At the AM05 level, ZrAuGa (P63mc) (remark: doubtful: it includes the strain energy of another functional's geometry) shows an energy of formation of -0.65 eV per atom.

According to r²SCAN+D3(BJ), ordered TaWS3.5Se0.5 (No. 8) has an energy of formation of -1.10 eV per atom.

According to r2SCAN meta-GGA, CuTiGe (I4/mmm) has an energy of formation of -0.49 eV per atom.

At the GGA-PBEsol level, ordered Mo0.5W2.5Si (No. 115) shows an energy of formation of -0.15 eV per atom.

At the GGA-PBEsol level, In5AsSb4 (R-3m) shows an energy of formation of -0.01 eV per atom.

At the r2SCAN meta-GGA level, Hf2V2C3 (C2/m) (remark: doubtful: it includes the strain energy of another functional's geometry) shows an energy of formation of -0.91 eV per atom.

At the AM05 level, YRh2GaSi (yttrium rhodium gallium silicide) (No. 129) (remark: doubtful: it includes the strain energy of another functional's geometry) shows an energy of formation of -1.00 eV per atom.

At the GGA-PBEsol level, Y6In3O2 (yttrium indium oxide) (No. 139) shows an energy of formation of -1.38 eV per atom.

According to LAK, Mo3VSe5Te3 (Pm) (remark: doubtful: it includes the strain energy of another functional's geometry) has an energy of formation of -0.46 eV per atom.

According to PET-MAD-S 1.6+D3(BJ) (machine-learned potential), AtBr2Cl (Cmc21) has an energy of formation of -0.41 eV per atom.

According to r²SCAN+D3(BJ), BiTeO3I (P21/c) has an energy of formation of -1.15 eV per atom.

According to GGA-PBEsol, Y4PtZn2Al (R-3m) has an energy of formation of -0.60 eV per atom.

According to DFT-LDA, Sb2AsTeS (C2/m) (remark: doubtful: it includes the strain energy of another functional's geometry) has an energy of formation of -0.12 eV per atom.

According to HSE06 hybrid DFT, intermetallic CeRuSn (No. 12) (remark: doubtful: it includes the strain energy of another functional's geometry) has an energy of formation of -0.85 eV per atom.

At the AM05 level, La2Ag2O5 (lanthanum silver oxide) (No. 12) shows an energy of formation of -1.93 eV per atom.

According to OFR2, BaY2O2 (barium yttrium oxide) (No. 139) (remark: doubtful: it includes the strain energy of another functional's geometry) has an energy of formation of -2.40 eV per atom.

According to PBEsol+D3(BJ), ordered In0.75Al0.25P0.5Sb0.5 (No. 38) (remark: doubtful: it includes the strain energy of another functional's geometry) has an energy of formation of -0.06 eV per atom.

At the HSE06 hybrid DFT level, Zr3MoHf2Ta2C4N4 (No. 12) (remark: doubtful: it includes the strain energy of another functional's geometry) shows an energy of formation of -1.18 eV per atom.

At the r2SCAN meta-GGA level, V3Si5Ge (No. 5) shows an energy of formation of -0.39 eV per atom.

According to PET-OMAD-S (machine-learned potential), Ca3PCl3 (Pm-3m) has an energy of formation of -2.07 eV per atom.

According to PET-OMAD-S (machine-learned potential), Sc2N (P63mc) has an energy of formation of -1.42 eV per atom.

According to GGA-PBEsol, intermetallic CsKMgPb (No. 11) has an energy of formation of -0.14 eV per atom.

At the HSE06 hybrid DFT level, Ta2Co3Si (tantalum cobalt silicide) (No. 194) (remark: doubtful: it includes the strain energy of another functional's geometry) shows an energy of formation of -0.17 eV per atom.

At the r2SCAN meta-GGA level, Cd2Ge2PBiAs2 (No. 5) (remark: doubtful: it includes the strain energy of another functional's geometry) shows an energy of formation of -0.06 eV per atom.

According to MACE-MPA-0+D3(BJ) (machine-learned potential), CdMg3Zn2O6 (cadmium magnesium zinc oxide) (No. 8) has an energy of formation of -2.13 eV per atom.

According to r²SCAN-L, ordered Ta1.5Nb1.5GaN (No. 8) has an energy of formation of -0.72 eV per atom.

According to r2SCAN meta-GGA, intermetallic Mg4Y3Cu2 (No. 12) has an energy of formation of -0.09 eV per atom.

At the GGA-PBEsol level, Ag2GaBO4 (No. 82) shows an energy of formation of -1.34 eV per atom.

At the rev-vdW-DF2 level, ordered NbPtS2Te1.5Se0.5 (No. 1) (remark: doubtful: it relaxed to a cell whose proportions differ from the given one's by over 8%) shows an energy of formation of -0.60 eV per atom.

According to r2SCAN meta-GGA, Sc4P3N (No. 221) has an energy of formation of -1.55 eV per atom.

According to r2SCAN meta-GGA, Hf2InB2 (hafnium indium boride) (No. 65) has an energy of formation of -0.67 eV per atom.

At the vdW-DF-C09 level, intermetallic YTi2Co3 (No. 123) (remark: doubtful: it includes the strain energy of another functional's geometry) shows an energy of formation of -0.35 eV per atom.